DFT results

compound & functional & remark & result \\
\hline
amorphous Zr70Ti30 oxide & r2SCAN+rVV10 & a learned potential made the glass & constant-volume specific heat (harmonic approximation, 500 K) 0.604 J/(g K); constant-volume specific heat (harmonic approximation, 600 K) 0.625 J/(g K) \\
amorphous Zn53Sn30Si17 oxide & r2SCAN+rVV10 & a learned potential made the glass & constant-volume specific heat (harmonic approximation, 100 K) 0.205 J/(g K); constant-volume specific heat (harmonic approximation, 150 K) 0.297 J/(g K); constant-volume specific heat (harmonic approximation, 200 K) 0.369 J/(g K); constant-volume specific heat (harmonic approximation, 250 K) 0.423 J/(g K); constant-volume specific heat (harmonic approximation, 300 K) 0.464 J/(g K); constant-volume specific heat (harmonic approximation, 400 K) 0.518 J/(g K) \\
melt-quenched amorphous C$_{13}$N$_{13}$Si$_{74}$ (ρ = 2.398 g/cm³) & r2SCAN+rVV10 & a learned potential made the glass & constant-volume specific heat (harmonic approximation, 500 K) 0.899 J/(g K); constant-volume specific heat (harmonic approximation, 600 K) 0.935 J/(g K) \\
amorphous Bi13Al8Te79 oxide & r2SCAN+rVV10 & a learned potential made the glass & constant-volume specific heat (harmonic approximation, 100 K) 0.176 J/(g K); constant-volume specific heat (harmonic approximation, 150 K) 0.241 J/(g K); constant-volume specific heat (harmonic approximation, 200 K) 0.290 J/(g K); constant-volume specific heat (harmonic approximation, 250 K) 0.326 J/(g K); constant-volume specific heat (harmonic approximation, 300 K) 0.352 J/(g K); constant-volume specific heat (harmonic approximation, 400 K) 0.387 J/(g K) \\
amorphous Sb32Te50Se18 & r2SCAN+rVV10 & a learned potential made the glass & constant-volume specific heat (harmonic approximation, 100 K) 0.178 J/(g K); constant-volume specific heat (harmonic approximation, 150 K) 0.195 J/(g K); constant-volume specific heat (harmonic approximation, 200 K) 0.203 J/(g K); constant-volume specific heat (harmonic approximation, 250 K) 0.206 J/(g K); constant-volume specific heat (harmonic approximation, 300 K) 0.208 J/(g K); constant-volume specific heat (harmonic approximation, 400 K) 0.210 J/(g K) \\
a-Zr$_{54}$Ni$_{21}$Cu$_{17}$Si$_8$ & DFT-r2SCAN & a learned potential made the glass & constant-volume specific heat (harmonic approximation, 500 K) 0.327 J/(g K); constant-volume specific heat (harmonic approximation, 600 K) 0.329 J/(g K) \\
melt-quenched amorphous Se$_{48}$Ge$_{35}$Te$_{17}$ & r2SCAN+rVV10 & a learned potential made the glass & constant-volume specific heat (harmonic approximation, 100 K) 0.205 J/(g K); constant-volume specific heat (harmonic approximation, 150 K) 0.244 J/(g K); constant-volume specific heat (harmonic approximation, 200 K) 0.263 J/(g K); constant-volume specific heat (harmonic approximation, 250 K) 0.273 J/(g K); constant-volume specific heat (harmonic approximation, 300 K) 0.279 J/(g K); constant-volume specific heat (harmonic approximation, 400 K) 0.285 J/(g K) \\
melt-quenched amorphous Se$_{39}$Sb$_{35}$Ge$_{26}$ & r2SCAN+rVV10 & a learned potential made the glass & constant-volume specific heat (harmonic approximation, 500 K) 0.266 J/(g K); constant-volume specific heat (harmonic approximation, 600 K) 0.267 J/(g K) \\